| crystal | space group | system | method | remark | result |
|---|---|---|---|---|---|
| Ba3CaSe4 | Cmmm | - | HSE06 | - | calculated widest gap in the density of states around E$_{F}$ 2.762 eV; calculated energy gap between occupied and unoccupied states 2.762 eV |
| ZrTa3C4 | I4/mmm | neutral Ta vacancy (site 2 of 2), 32-atom cell, from the pure elements | WC | doubtful: it includes the strain energy of another functional's geometry | E$_{form}$ 5.35 eV |